Simulation summary

We ran r2SCAN+rVV10 on a two-dimensional crystal of ThTe3 (space group P21/m) (1 layer) and found that its electron affinity is 4.77 eV.
We ran DFT-LDA on C_N in Ti2InN MAX phase (12.5% C) and found that its density of states within about 0.4 eV of the Fermi energy is 0.520 states/eV per atom.